Simulation summary

Formula; System; Method; Remark; Result
amorphous InGaZnO4; "O atom (neighbours Zn at 1.99 Å (which has 5 O), In at 2.03 Å (5 O), In at 2.05 Å (5 O); 1.57 Å from the defect) at an O vacancy (charge +1; the missing O was bonded to 3 In and 1 Ga; nearest metals In at 2.0 Å, In at 2.1 Å, In at 2.4 Å, Ga at 2.4 Å and Ga at 2.9 Å)"; LAK on r2SCAN geometries; "a learned potential made the glass; this form is never the stable one in HSE06"; "s-like net spin within the atom's PAW radius 0.007 electrons; on-site p spin magnetisation within the PAW radius 0.062 electrons"
a-InGaO (In:Ga = 1:5); "O atom (neighbours Ga at 1.86 Å (which has 3 O), Ga at 1.86 Å (4 O), Ga at 2.18 Å (4 O); 2.16 Å from the defect) at an O vacancy (charge +1; the missing O was bonded to 3 Ga; nearest metals Ga at 1.2 Å, Ga at 1.8 Å, Ga at 3.3 Å, Ga at 3.6 Å and Ga at 3.6 Å)"; LAK on r2SCAN geometries; "a learned potential made the glass; this form is never the stable one in HSE06"; "s-like net spin within the atom's PAW radius 0.024 electrons; on-site p spin magnetisation within the PAW radius 0.089 electrons"
a-GaZnO (Ga:Zn = 5:1); "Ga atom (neighbours O at 1.83, 1.86, 1.87, 1.94 and 2.13 Å; nearest metal Ga at 2.91 Å; 5.11 Å from the defect) at an O vacancy (charge +1; the missing O was bonded to 3 Ga; nearest metals Ga at 1.9 Å, Ga at 2.1 Å, Ga at 2.4 Å, Ga at 2.4 Å and Ga at 3.2 Å)"; HSE06 on r2SCAN geometries; "a learned potential made the glass; this form is never the stable one in HSE06"; "s-like net spin within the atom's PAW radius 0.002 electrons; on-site p spin magnetisation within the PAW radius 0.001 electrons; d contribution to the atomic spin moment inside the PAW sphere 0.001 electrons"
a-GaZnO (Ga:Zn = 1:2); "Ga atom (neighbours O at 1.87, 1.96, 2.00 and 2.21 Å; nearest metal Zn at 2.86 Å; 1.7 Å from the defect) with the most spin in its sphere at an O vacancy (charge +1; the missing O was bonded to 1 Ga and 2 Zn; nearest metals Ga at 1.7 Å, Zn at 1.9 Å, Zn at 2.3 Å, Ga at 3.0 Å and Ga at 3.5 Å)"; r2SCAN; "a learned potential made the glass; this form is never the stable one in HSE06"; "s-like net spin within the atom's PAW radius 0.103 electrons; on-site p spin magnetisation within the PAW radius 0.080 electrons; d contribution to the atomic spin moment inside the PAW sphere 0.006 electrons"
amorphous In-Ga-Zn-O (In:Ga:Zn = 2:1:1); "O atom (neighbours In at 2.11 Å (which has 4 O), In at 2.16 Å (5 O), In at 2.25 Å (6 O), In at 2.33 Å (6 O); 2.88 Å from the defect) at interstitial H (charge 0; as H on metal; nearest metals In at 1.9 Å, Ga at 2.5 Å, In at 3.0 Å, Zn at 3.2 Å and In at 3.3 Å)"; LAK on r2SCAN geometries; "a learned potential made the glass; the structure isn't a minimum in HSE06; this form is never the stable one in HSE06"; "s-like net spin within the atom's PAW radius 0.001 electrons; on-site p spin magnetisation within the PAW radius 0.077 electrons"
a-GaZnO (Ga:Zn = 1:5); "Zn atom (neighbours O at 1.98, 2.02, 2.07 and 2.11 Å; H at 1.78 Å; nearest metal Zn at 2.94 Å; 1.78 Å from the defect) at interstitial H (charge 0; as H on metal; nearest metals Zn at 1.7 Å, Zn at 1.8 Å, Zn at 3.1 Å, Zn at 3.3 Å and Ga at 3.3 Å)"; HSE06 on r2SCAN geometries; "a learned potential made the glass; the structure isn't a minimum in HSE06; this form is never the stable one in HSE06"; "s-like net spin within the atom's PAW radius -0.016 electrons; on-site p spin magnetisation within the PAW radius -0.011 electrons; d contribution to the atomic spin moment inside the PAW sphere 0.069 electrons"
a-InZnO (In:Zn = 2:1); "H atom (neighbours Zn at 1.80 Å (which has 4 O), In at 2.29 Å (5 O), In at 2.41 Å (4 O); nearest O at 2.33 and 2.47 Å) with the most spin in its sphere at an O vacancy holding two H (charge +1; as two H on metals; the missing O was bonded to 3 In and 1 Zn; nearest metals In at 2.2 Å, In at 2.2 Å, In at 2.5 Å, Zn at 2.6 Å and In at 3.3 Å)"; HSE06 on r2SCAN geometries; "a learned potential made the glass; the structure isn't a minimum in HSE06; this form is never the stable one in HSE06"; s-like net spin within the atom's PAW radius 0.238 electrons
amorphous In-Ga-Zn oxide (In:Ga:Zn = 5:1:6); "In atom (neighbours O at 2.07, 2.07, 2.13, 2.20 and 2.31 Å; nearest metal Ga at 3.21 Å; 3.05 Å from the defect) at interstitial H (charge 0; as H on metal; nearest metals Zn at 1.7 Å, Zn at 1.8 Å, Ga at 2.9 Å, In at 3.0 Å and Zn at 3.1 Å)"; r2SCAN; "a learned potential made the glass; the structure isn't a minimum in HSE06; this form is never the stable one in HSE06"; "s-like net spin within the atom's PAW radius -0.002 electrons; on-site p spin magnetisation within the PAW radius -0.002 electrons; d contribution to the atomic spin moment inside the PAW sphere 0.000 electrons"
amorphous In-Ga-Zn-O (In:Ga:Zn = 2:1:3); "In atom (neighbours O at 2.06, 2.09, 2.11, 2.13 and 2.17 Å; nearest metal Ga at 2.86 Å; 4.71 Å from the defect) at an O vacancy holding one H (charge 0; as H on metal; the missing O was bonded to 1 In and 3 Zn; nearest metals Zn at 1.9 Å, Zn at 2.2 Å, In at 2.2 Å, Zn at 2.4 Å and Zn at 3.2 Å)"; HSE06 on r2SCAN geometries; "a learned potential made the glass; it may ionize in a larger cell; this form is never the stable one in HSE06"; "s-like net spin within the atom's PAW radius 0.004 electrons; on-site p spin magnetisation within the PAW radius 0.003 electrons; d contribution to the atomic spin moment inside the PAW sphere 0.001 electrons"
a-InGaO (In:Ga = 1:2); "In atom (neighbours O at 2.08, 2.10, 2.11, 2.11 and 2.32 Å; nearest metal Ga at 3.02 Å; 2.17 Å from the defect) at an O vacancy (charge +1; the missing O was bonded to 4 In; nearest metals In at 2.2 Å, In at 2.3 Å, In at 2.3 Å, Ga at 3.3 Å and Ga at 3.6 Å)"; r2SCAN; "a learned potential made the glass; it may ionize in a larger cell; this form is never the stable one in HSE06"; "s-like net spin within the atom's PAW radius 0.012 electrons; on-site p spin magnetisation within the PAW radius 0.002 electrons; d contribution to the atomic spin moment inside the PAW sphere 0.001 electrons"
amorphous In-Ga-Zn oxide (In:Ga:Zn = 4:1:1); "In atom (neighbours O at 2.07, 2.12, 2.13, 2.13 and 2.32 Å; nearest metal Zn at 3.10 Å; 4.06 Å from the defect) at an O vacancy (charge +1; the missing O was bonded to 2 In and 1 Ga; nearest metals In at 1.9 Å, In at 2.0 Å, Ga at 2.8 Å, In at 3.2 Å and In at 4.0 Å)"; r2SCAN; "a learned potential made the glass; it may ionize in a larger cell; this form is never the stable one in HSE06"; "s-like net spin within the atom's PAW radius 0.004 electrons; on-site p spin magnetisation within the PAW radius 0.002 electrons; d contribution to the atomic spin moment inside the PAW sphere 0.001 electrons"
amorphous In-Ga-Zn oxide (In:Ga:Zn = 3:1:2); "In atom (neighbours O at 2.09, 2.17, 2.25 and 2.31 Å; H at 2.09 Å; nearest metal In at 2.94 Å; 1.97 Å from the defect) with the most spin in its sphere at an O vacancy holding one H (charge 0; as H on metal; the missing O was bonded to 3 In and 1 Ga; nearest metals In at 2.0 Å, Ga at 2.1 Å, In at 2.2 Å, In at 2.3 Å and Zn at 3.2 Å)"; HSE06 on r2SCAN geometries; "a learned potential made the glass; it may ionize in a larger cell; this form is never the stable one in HSE06"; "s-like net spin within the atom's PAW radius 0.088 electrons; on-site p spin magnetisation within the PAW radius 0.053 electrons; d contribution to the atomic spin moment inside the PAW sphere 0.011 electrons"
amorphous In-Ga-Zn-O (In:Ga:Zn = 2:3:1); "In atom (neighbours O at 2.13, 2.13, 2.14, 2.17 and 2.19 Å; nearest metal In at 3.22 Å; 4.53 Å from the defect) at an O vacancy (charge +1; the missing O was bonded to 2 Ga and 1 Zn; nearest metals Ga at 1.8 Å, Zn at 2.0 Å, In at 2.5 Å, Ga at 3.0 Å and Zn at 3.2 Å)"; HSE06 on r2SCAN geometries; "a learned potential made the glass; it may ionize in a larger cell; this form is never the stable one in HSE06"; "s-like net spin within the atom's PAW radius 0.006 electrons; on-site p spin magnetisation within the PAW radius 0.002 electrons; d contribution to the atomic spin moment inside the PAW sphere 0.001 electrons"
a-InGaO (In:Ga = 3:1); "In atom (neighbours O at 2.11, 2.19, 2.20, 2.22 and 2.40 Å; nearest metal In at 3.06 Å; 2.1 Å from the defect) with the most spin in its sphere at an O vacancy (charge +1; the missing O was bonded to 3 In and 1 Ga; nearest metals In at 2.1 Å, In at 2.1 Å, Ga at 2.4 Å, In at 2.6 Å and In at 3.6 Å)"; LAK on r2SCAN geometries; "a learned potential made the glass; it may ionize in a larger cell; this form is never the stable one in HSE06"; "s-like net spin within the atom's PAW radius 0.079 electrons; on-site p spin magnetisation within the PAW radius 0.056 electrons; d contribution to the atomic spin moment inside the PAW sphere 0.007 electrons"
amorphous In-Ga-Zn-O (In:Ga:Zn = 1:2:1); "In atom (neighbours O at 2.08, 2.15, 2.17, 2.19, 2.21 and 2.28 Å; nearest metal Ga at 3.00 Å; 4.9 Å from the defect) at an O vacancy (charge +1; the missing O was bonded to 1 In, 1 Ga and 1 Zn; nearest metals Ga at 1.9 Å, In at 2.1 Å, Zn at 2.1 Å, Zn at 3.4 Å and Ga at 3.5 Å)"; r2SCAN; "a learned potential made the glass; this form is never the stable one in HSE06"; "s-like net spin within the atom's PAW radius 0.004 electrons; on-site p spin magnetisation within the PAW radius 0.003 electrons; d contribution to the atomic spin moment inside the PAW sphere 0.002 electrons"
amorphous In-Ga-Zn-O (In:Ga:Zn = 1:3:2); "Ga atom (neighbours O at 1.80, 1.85, 1.85 and 1.88 Å; nearest metal In at 3.03 Å; 2.51 Å from the defect) at interstitial H (charge 0; as H on metal; nearest metals Zn at 1.6 Å, Ga at 2.5 Å, Zn at 2.8 Å, Ga at 3.0 Å and In at 3.2 Å)"; HSE06 on r2SCAN geometries; "a learned potential made the glass; the structure isn't a minimum in HSE06; this form is never the stable one in HSE06"; "s-like net spin within the atom's PAW radius -0.001 electrons; on-site p spin magnetisation within the PAW radius -0.002 electrons; d contribution to the atomic spin moment inside the PAW sphere 0.000 electrons"
amorphous In-Ga-Zn-O (In:Ga:Zn = 3:1:1); "O atom (neighbours Zn at 2.01 Å (which has 4 O), In at 2.15 Å (5 O), Zn at 2.22 Å (4 O), In at 2.22 Å (4 O); 3.47 Å from the defect) at an O vacancy (charge +1; the missing O was bonded to 4 In; nearest metals In at 2.1 Å, In at 2.2 Å, In at 2.5 Å, In at 2.6 Å and In at 3.6 Å)"; r2SCAN; "a learned potential made the glass; the structure isn't a minimum in HSE06; this form is never the stable one in HSE06"; "s-like net spin within the atom's PAW radius 0.009 electrons; on-site p spin magnetisation within the PAW radius 0.093 electrons"
amorphous In-Ga-Zn-O (In:Ga:Zn = 4:2:3); "Ga atom (neighbours O at 1.80, 1.83 and 1.93 Å; nearest metal Zn at 2.78 Å; 1.67 Å from the defect) with the most spin in its sphere at an O vacancy (charge +1; the missing O was bonded to 1 In, 1 Ga and 2 Zn; nearest metals Ga at 1.7 Å, Zn at 2.1 Å, Zn at 2.2 Å, In at 2.4 Å and Zn at 3.5 Å)"; r2SCAN; "a learned potential made the glass; this form is never the stable one in HSE06"; "s-like net spin within the atom's PAW radius 0.090 electrons; on-site p spin magnetisation within the PAW radius 0.103 electrons; d contribution to the atomic spin moment inside the PAW sphere 0.008 electrons"
amorphous In-Ga-Zn oxide (In:Ga:Zn = 1:1:4); "Ga atom (neighbours O at 1.83, 1.83 and 1.87 Å; nearest metal Zn at 2.88 Å; 1.66 Å from the defect) with the most spin in its sphere at an O vacancy (charge +1; the missing O was bonded to 1 Ga and 2 Zn; nearest metals Ga at 1.7 Å, Zn at 1.9 Å, Zn at 2.8 Å, Ga at 3.3 Å and Zn at 3.4 Å)"; r2SCAN; "a learned potential made the glass; this form is never the stable one in HSE06"; "s-like net spin within the atom's PAW radius 0.066 electrons; on-site p spin magnetisation within the PAW radius 0.093 electrons; d contribution to the atomic spin moment inside the PAW sphere 0.010 electrons"
amorphous Ga2O3; "Ga atom (neighbours O at 1.80, 1.88, 1.90 and 1.94 Å; nearest metal Ga at 2.84 Å; 2.12 Å from the defect) at an O vacancy (charge +1; the missing O was bonded to 3 Ga; nearest metals Ga at 1.7 Å, Ga at 2.1 Å, Ga at 2.4 Å, Ga at 2.6 Å and Ga at 3.3 Å)"; r2SCAN; "a learned potential made the glass; this form is never the stable one in HSE06"; "s-like net spin within the atom's PAW radius 0.007 electrons; on-site p spin magnetisation within the PAW radius 0.014 electrons; d contribution to the atomic spin moment inside the PAW sphere 0.010 electrons"
amorphous In-Ga-Zn-O (In:Ga:Zn = 5:1:3); "O atom (neighbours In at 2.15 Å (which has 5 O), In at 2.18 Å (5 O), Zn at 2.21 Å (5 O), In at 2.32 Å (5 O), In at 2.58 Å (6 O); 2.78 Å from the defect) at an O vacancy (charge +1; the missing O was bonded to 2 In and 2 Zn; nearest metals Zn at 1.7 Å, In at 2.1 Å, In at 2.2 Å, Zn at 2.9 Å and Zn at 3.4 Å)"; LAK on r2SCAN geometries; "a learned potential made the glass; the structure isn't a minimum in HSE06; it may ionize in a larger cell; this form is never the stable one in HSE06"; "s-like net spin within the atom's PAW radius 0.005 electrons; on-site p spin magnetisation within the PAW radius 0.052 electrons"
amorphous Ga-Zn oxide (Ga:Zn = 2:1); "O atom (neighbours Ga at 1.84 Å (which has 4 O), Zn at 1.96 Å (4 O), Zn at 2.05 Å (4 O); 5.2 Å from the defect) at an O vacancy (charge +1; the missing O was bonded to 3 Ga; nearest metals Ga at 1.5 Å, Ga at 2.2 Å, Ga at 2.6 Å, Zn at 3.3 Å and Ga at 3.3 Å)"; LAK on r2SCAN geometries; "a learned potential made the glass; this form is never the stable one in HSE06"; "s-like net spin within the atom's PAW radius 0.008 electrons; on-site p spin magnetisation within the PAW radius 0.059 electrons"
a-GaZnO (Ga:Zn = 1:1); "Zn atom (neighbours O at 1.90, 1.93 and 1.94 Å; nearest metal Ga at 2.82 Å; 2.62 Å from the defect) at an O vacancy (charge +1; the missing O was bonded to 2 Ga and 1 Zn; nearest metals Ga at 1.8 Å, Ga at 1.9 Å, Zn at 2.6 Å, Ga at 3.5 Å and Ga at 3.8 Å)"; HSE06 on r2SCAN geometries; "a learned potential made the glass; this form is never the stable one in HSE06"; "s-like net spin within the atom's PAW radius 0.000 electrons; on-site p spin magnetisation within the PAW radius 0.000 electrons; d contribution to the atomic spin moment inside the PAW sphere 0.002 electrons"
amorphous In-Ga-Zn-O (In:Ga:Zn = 1:1:2); "O atom (neighbours Ga at 1.81 Å (which has 3 O), Zn at 1.94 Å (4 O), Zn at 1.96 Å (4 O); 3.23 Å from the defect) at an O vacancy (charge +1; the missing O was bonded to 1 In, 1 Ga and 2 Zn; nearest metals Ga at 1.9 Å, Zn at 1.9 Å, In at 2.1 Å, Zn at 2.4 Å and In at 3.3 Å)"; HSE06 on r2SCAN geometries; "a learned potential made the glass; it may ionize in a larger cell; this form is never the stable one in HSE06"; "s-like net spin within the atom's PAW radius 0.003 electrons; on-site p spin magnetisation within the PAW radius 0.060 electrons"